rev-vdW-DF2 run on HfZrSe₃Te [P3m1, #156] finished: density of states within about 0.2 eV of the Fermi level = 0.174 states/eV per atom
DFT-r2SCAN run on Ba₂CuZnGe₂ [P6̄m2, #187] finished: density of states within about 0.2 eV of the Fermi level = 0.475 states/eV per atom, Drude plasma energy (mean over directions) = 3.137 eV, Drude plasma energy (in the basal plane) = 3.830 eV, resistivity times mean free path, ρλ (mean over directions) = 30.81 10⁻¹⁶ Ω m², resistivity times mean free path, ρλ (in the basal plane) = 20.89 10⁻¹⁶ Ω m²
DFT-r2SCAN run on PtPdAgSi [P4mm, #99] finished: density of states within about 0.2 eV of the Fermi level = 0.253 states/eV per atom, mean Fermi velocity = 8.007 10⁵ m/s, Drude plasma energy (mean over directions) = 6.095 eV, Drude plasma energy (in the basal plane) = 6.142 eV, Drude plasma energy (along c) = 6.001 eV, resistivity times mean free path, ρλ (mean over directions) = 12.55 10⁻¹⁶ Ω m²
DFT-HSE06 run on Rh3PdGa2 [P2/m] finished: density of states within about 0.2 eV of the Fermi level = 0.420 states/eV per atom